First-principles data

With HSE06 (relaxed in HSE06), we obtain for interstitial H in amorphous In2O3 (180-atom sample no. 2) (remark: a learned potential made the glass; the activation energy is too high, to judge by measurements) a long-range migration barrier from the lowest-energy site, charge state +1 of 1.35 eV.

Calculations on gaseous Mn(O2CH)2 (name: bis(formato)manganese) with ωB97M-V//ωB97X-D3(BJ) (remark: not checked against measurements) yield a vertical IE of 10.47 eV and an adiabatic ionization energy (AIE) of 8.92 eV.

With r²SCAN-D4//ωB97X-D3(BJ), we obtain for the gas-phase dissociation AlH(NEtMe) → AlH + NEtMe (remark: not checked against measurements) a bond dissociation energy at 0 K of 2.60 eV.

Calculations on Al replacing Ti in the TiN(001)/m-HfO₂(010)/TiN(001) stack with 7.5 additional O per square nanometre (electrode surface layer at interface 1, local coordination 5×N + 1×O, areal concentration 9.4×10¹³ cm⁻²) with r²SCAN (remark: one site in one model) yield a nearest-neighbor distance of the Al atom, to O of 1.83 Å and a Q_Bader(Al) of 2.54 e.